First-principles data

Task: estimate the DFT-LDA result for Se-site Br (Br_Se) (next to 1 Ag and 3 Cr) in AgCr4Se8Zn (space group I-4m2, tetragonal) (sublattice concentration 1/16).
Answer: average DOS within approximately ±0.4 eV of the Fermi level 0.289 states/eV per atom, degree of spin polarisation around EF 76.05 %, net magnetic moment of the simulation cell (spin only) 23.04 Bohr magnetons and largest single-site spin moment (m_max) 3.319 Bohr magnetons

Q: What does HSE06 hybrid DFT give for a neutral Kr interstitial (Kr_i) in Au4In (space group C2/m, monoclinic) (simulation box of 30 atoms)?
A: The average DOS within approximately ±0.4 eV of the Fermi level is 0.219 states/eV per atom.

Q: What does DFT (PBEsol) give for a neutral Ga-on-C antisite (Ga_C) in C2GaTi4 (space group Cmcm, orthorhombic) (simulation box of 42 atoms)?
A: The average DOS within approximately ±0.4 eV of the Fermi level is 0.544 states/eV per atom.

Task: estimate the HSEsol result for Al-site Ga (Ga_Al) in Al2Y3Zn (space group P4/mmm, tetragonal) (sublattice concentration 1/8).
Answer: average DOS within approximately ±0.4 eV of the Fermi level 0.413 states/eV per atom

Task: estimate the DFT-LDA result for Al-site Sn (Sn_Al) in Al2MnSi (space group P6_3/mmc, hexagonal) (sublattice concentration 1/16).
Answer: average DOS within approximately ±0.4 eV of the Fermi level 0.414 states/eV per atom

Task: estimate the HSEsol result for Pd-site Li (Li_Pd) in Ga2LaPdRh (space group I-4m2, tetragonal) (sublattice concentration 1/5).
Answer: average DOS within approximately ±0.4 eV of the Fermi level 0.486 states/eV per atom

Q: What does r2SCAN+SOC give for ScPdNiSi3 (space group C2/m)?
A: The average DOS within approximately ±0.4 eV of the Fermi level is 0.368 states/eV per atom.

Q: What does r2SCAN meta-GGA give for a neutral Sn-on-Te antisite (Sn_Te) in AgSe3Sn2Te (space group R-3m, rhombohedral) (simulation box of 28 atoms)?
A: The average DOS within approximately ±0.4 eV of the Fermi level is 0.301 states/eV per atom.

Q: What does DFT (PBEsol) give for Pt2Co4Ni3IrAl10 (space group Cm)?
A: The average DOS within approximately ±0.4 eV of the Fermi level is 0.530 states/eV per atom, the degree of spin polarisation around EF is -9.32 %, the largest single-site spin moment (m_max) is 0.628 Bohr magnetons and the ΔE_mix vs. R3m PtCo2Ni2Al5 and R3m PtCo2Ir2Al5 is 5.031 meV/atom.

Q: What does rev-vdW-DF2 give for Ga3PdSc4 (space group Pmm2, orthorhombic)?
A: The average DOS within approximately ±0.4 eV of the Fermi level is 0.811 states/eV per atom.

Q: What does rMS-RPBEl give for CHf2Tl MAX phase (remark: doubtful)?
A: The average DOS within approximately ±0.4 eV of the Fermi level is 0.255 states/eV per atom.

Task: estimate the DFT (PBEsol) result for C2NTaZr2 (space group P3m1, trigonal).
Answer: average DOS within approximately ±0.4 eV of the Fermi level 0.283 states/eV per atom

Q: What does SOGGA11 give for BBaRh (space group P4/nmm, tetragonal)?
A: The average DOS within approximately ±0.4 eV of the Fermi level is 0.601 states/eV per atom.

Q: What does r2SCAN+SOC give for a neutral Sc-on-Bi antisite (Sc_Bi) in BiCu2Sc2 (space group P4/mbm, tetragonal) (simulation box of 30 atoms)?
A: The average DOS within approximately ±0.4 eV of the Fermi level is 0.597 states/eV per atom.

Q: What does r2SCAN meta-GGA give for a neutral Mg-on-Zn antisite (Mg_Zn) (site 3 of 3) in MgPd6Zn5 (space group Cmmm, orthorhombic) (simulation box of 36 atoms)?
A: The average DOS within approximately ±0.4 eV of the Fermi level is 0.247 states/eV per atom.

Q: What does HSE06 hybrid DFT give for C substituting for P (3-fold site) in AlB2N2P (space group P3m1) (12.5% C) (remark: doubtful: the k-mesh, or the interpolation on it, may be too coarse)?
A: The average DOS within approximately ±0.4 eV of the Fermi level is 0.071 states/eV per atom.

Task: estimate the HSEsol result for Co-site Ga (Ga_Co) in AlCoCu6 (space group Pmmm, orthorhombic) (sublattice concentration 1/4).
Answer: average DOS within approximately ±0.4 eV of the Fermi level 0.239 states/eV per atom, degree of spin polarisation around EF -0.45 %, net magnetic moment of the simulation cell (spin only) 2.052 Bohr magnetons and largest single-site spin moment (m_max) 2.032 Bohr magnetons

Task: estimate the r2SCAN meta-GGA result for Mn2Pd5Sb (space group Pbam, orthorhombic).
Answer: average DOS within approximately ±0.4 eV of the Fermi level 0.365 states/eV per atom and largest single-site spin moment (m_max) 4.220 Bohr magnetons

Task: estimate the HSE06 hybrid DFT result for AuB2Zr2 (space group Cmmm, orthorhombic).
Answer: average DOS within approximately ±0.4 eV of the Fermi level 0.382 states/eV per atom

Q: What does rVV10 give for Mo3S3Te5V (space group P1, triclinic) (remark: doubtful: it relaxed to a cell whose proportions differ from the given one's by over 8%)?
A: The average DOS within approximately ±0.4 eV of the Fermi level is 0.364 states/eV per atom.

Task: estimate the WC result for Pd-site Pt (Pt_Pd) (site 3 of 4) in Ca2Pd9Zr (space group P4/mmm, tetragonal) (sublattice concentration 1/18).
Answer: average DOS within approximately ±0.4 eV of the Fermi level 0.657 states/eV per atom

Q: What does rev-vdW-DF2 give for NbSn2PtTe2Se6 (space group P-1)?
A: The average DOS within approximately ±0.4 eV of the Fermi level is 0.497 states/eV per atom.

Q: What does r2SCAN-L give for Fe-site Al (Al_Fe) in FeIr3 (space group Pm-3m, cubic) (sublattice concentration 1/8)?
A: The average DOS within approximately ±0.4 eV of the Fermi level is 1.019 states/eV per atom, the degree of spin polarisation around EF is 22.48 %, the net magnetic moment of the simulation cell (spin only) is 23.06 Bohr magnetons and the largest single-site spin moment (m_max) is 2.909 Bohr magnetons.

Task: estimate the HSE06 hybrid DFT result for CoCuO3 (space group R-3, rhombohedral).
Answer: average DOS within approximately ±0.4 eV of the Fermi level 0.548 states/eV per atom